DFT results

compound; symmetry; theory; result
PaBa₂Na₃S₆; C2/m; r2SCAN+rVV10; "hole effective mass along a direction 7° from [101̄] 1.2 m_e; hole effective mass along the b axis 1.9 m_e; hole effective mass along a direction 12° from [101] 2.1 m_e"
Zr4GaP; P4/mcc; r²SCAN; mean imaginary dielectric constant ε₂ due to interband transitions at wavelengths of 800 to 2500 nm 38
Y₈Sb₃PTe₄; R3̄m; r2SCAN+rVV10; "first-neighbor distance r(Y–P) 2.85 Å; first-neighbor distance r(Y–Sb) 3.00 Å; first-neighbor distance r(Y–Te) 3.10 Å"
Tl₂Li₂GeTe₄; Fmm2; r2SCAN+rVV10; enthalpy of formation -0.54 eV/atom
Pd₅TiP; P4/mmm; r²SCAN; "mean Ti Bader volume 9.7 Å3; mean Pd Bader volume 16.4 Å3; mean P Bader volume 12.8 Å3"
Ir₂Ti₄N; Fd3̄m; r²SCAN; total spin magnetization with SOC 0.11 μB per formula unit
Sr3Ni2Cu2P4; P-3m1; r²SCAN; "zz component of the Ni electric-field-gradient tensor in its principal axis system 4.35 ×10²¹ V/m²; asymmetry parameter η of the Ni EFG tensor 0.00; Ni NQCC (absolute value) 17.0 MHz; highest zero-field quadrupole resonance frequency of the Ni nuclei 8.52 MHz; zz component of the Cu electric-field-gradient tensor in its principal axis system 11.5 ×10²¹ V/m²; asymmetry parameter η of the Cu EFG tensor 0.00"
K3Bi2(PO4)3; C2/c; r²SCAN; bulk elastic modulus 55 GPa